DFT (r2SCAN) predicts that AgCu2VSe4 in P-42m, tetragonal has a density of 5.21 g/cm³, an energy above competing phases of -6 meV/atom and a cohesive energy of 3.70 eV/atom.
r²SCAN+rVV10 gives NaInSb4 in F222, orthorhombic a density of 5.04 g/cm³, an energy above competing phases of 39 meV/atom and a cohesive energy of 2.66 eV/atom.
DFT (PBEsol) gives NbVB2C in R3m, rhombohedral a density of 6.55 g/cm³, an energy above competing phases of 84 meV/atom and a states at Fermi level of 0.55 per eV per atom.
DFT (r2SCAN) predicts that PtGa in P6_3/mmc, hexagonal has a density of 13.03 g/cm³, an energy above competing phases of -74 meV/atom, a cohesive energy of 4.95 eV/atom and a states at Fermi level of 0.22 per eV per atom.